Simulation summary

crystal & case & theory & remark & result \\
\hline
one Zn atom on a suspended graphene membrane with a four-atom pore made by removing one C and the three atoms bonded to it & at the energy maximum along the penetration reaction coordinate & r²SCAN+rVV10 & a lower path may be missing & absolute out-of-plane displacement from the sheet mid-plane 1.24 angstrom; QB(Zn) 0.78 e; nearest-neighbor Zn–C distance 1.89 angstrom; distortion energy of the sheet 2.01 eV \\
Fe/1H-WSe₂ free-standing monolayer with one Se2 double vacancy, both Se atoms of a column removed (one Fe atom) & at the energy maximum along the penetration reaction coordinate & r²SCAN+rVV10 & - & absolute out-of-plane displacement from the sheet mid-plane 0.00 angstrom; QB(Fe) 0.16 e; m_Hirshfeld(Fe) 1.96 μB; total spin moment M_tot 0 μB; nearest-neighbor Fe–W distance 2.21 angstrom; nearest-neighbor Fe–Se distance 2.60 angstrom \\
one Cr atom on substrate-free monolayer 1H-MoTe₂ with one vacant Mo site & at the energy maximum along the penetration reaction coordinate & r²SCAN+rVV10 & - & absolute out-of-plane displacement from the sheet mid-plane 2.14 angstrom; QB(Cr) 0.80 e; m_Hirshfeld(Cr) 3.87 μB; total spin moment M_tot 2 μB; nearest-neighbor Cr–Te distance 2.54 angstrom; distortion energy of the sheet 1.12 eV \\
one Sn atom on free-standing graphene with a four-atom hole (one C and its three neighbours) whose 6 rim atoms each carry one H & at the transition state for passing through & r²SCAN+rVV10 & - & absolute out-of-plane displacement from the sheet mid-plane 0.19 angstrom; QB(Sn) 0.97 e; m_Hirshfeld(Sn) 0.00 μB; total spin moment M_tot 0 μB; nearest-neighbor Sn–C distance 2.21 angstrom; distortion energy of the sheet 3.06 eV \\
one Au atom on free-standing monolayer 1H-MoS2 with two S vacancies, one in each face and as close as they can be & at the transition state for passing through & r²SCAN+rVV10 & - & absolute out-of-plane displacement from the sheet mid-plane 0.00 angstrom; QB(Au) -0.58 e; m_Hirshfeld(Au) 0.12 μB; total spin moment M_tot 1 μB; nearest-neighbor Au–Mo distance 2.45 angstrom; distortion energy of the sheet 4.82 eV \\
Cd single atom on pristine InSe monolayer, free-standing & at the energy maximum along the penetration reaction coordinate & r²SCAN+rVV10 & - & absolute out-of-plane displacement from the sheet mid-plane 4.03 angstrom; QB(Cd) 0.64 e; m_Hirshfeld(Cd) 0.00 μB; total spin moment M_tot 0 μB; nearest-neighbor Cd–Se distance 2.54 angstrom; distortion energy of the sheet 2.81 eV \\
one Ag adatom on free-standing monolayer 1H-MoS₂ with two S vacancies, one per face at the closest possible separation, under 2% biaxial tensile strain & at the energy maximum along the penetration reaction coordinate & r²SCAN+rVV10 & - & absolute out-of-plane displacement from the sheet mid-plane 0.00 angstrom; QB(Ag) -0.28 e; m_Hirshfeld(Ag) 0.09 μB; total spin moment M_tot 1 μB; nearest-neighbor Ag–Mo distance 2.54 angstrom; distortion energy of the sheet 3.46 eV \\
isolated Al atom on suspended defect-free single-layer 2H-WSe₂, strained 6% biaxially in tension & at its most stable site & r²SCAN+rVV10 & - & absolute out-of-plane displacement from the sheet mid-plane 0.00 angstrom; QB(Al) 1.91 e; m_Hirshfeld(Al) 0.01 μB; total spin moment M_tot 1 μB; nearest-neighbor Al–Se distance 2.41 angstrom; nearest-neighbor Al–W distance 2.53 angstrom \\